Simulation summary

With HSE06+D3, we obtain for orthorhombic Ga$_{2}$Te$_{5}$ (Cmc2$_{1}$) (+0.8% strain applied along the [100] axis) a longest Ga–neighbour distance in the first coordination sphere of 2.687 angstrom.
With DFT-r2SCAN, we obtain for monoclinic Y$_{2}$Mn$_{2}$Ga$_{2}$B (C2/m) (under biaxial strain of +1% in the (100) plane) a longest Ga–neighbour distance in the first coordination sphere of 2.584 angstrom and an ε$_{zz}$ (z normal to the (100) plane) of -0.677 %.
With DFT-r2SCAN, we obtain for CaIrGaSn (Cmc21) (at 1.5 GPa) a longest Ga–neighbour distance in the first coordination sphere of 3.223 angstrom and a volumetric strain of -1.923 %.
With DFT-r2SCAN, we obtain for BaRu2Ga5 (Immm) (-0.5% biaxial strain in the (001) plane) a longest Ga–neighbour distance in the first coordination sphere of 3.216 angstrom.
With DFT-r2SCAN, we obtain for monoclinic Ga$_{8}$Si$_{3}$GeO$_{4}$ (C2) (under biaxial strain of -3% in the (100) plane) a longest Ga–neighbour distance in the first coordination sphere of 2.051 angstrom and an ε$_{zz}$ (z normal to the (100) plane) of 2.436 %.
Calculations on orthorhombic Ga$_{6}$AsP$_{5}$ (C222) (-1.6% strain applied along the [010] axis) with DFT-r2SCAN yield a longest Ga–neighbour distance in the first coordination sphere of 2.422 angstrom and an avg. transverse strain ε$_{T}$ of 0.488 %.
With DFT-HSE06, we obtain for monoclinic In$_{6}$Al$_{3}$GaP$_{10}$ (Pm) (under biaxial strain of -1.5% in the (100) plane) a longest Ga–neighbour distance in the first coordination sphere of 2.450 angstrom and an ε$_{zz}$ (z normal to the (100) plane) of 0.944 %.
With DFT-HSE06, we obtain for monoclinic AgGaSe$_{2}$O$_{8}$ (C2/m) (+2.4% strain applied along the [001] axis) a longest Ga–neighbour distance in the first coordination sphere of 1.994 angstrom and an avg. transverse strain ε$_{T}$ of -0.062 %.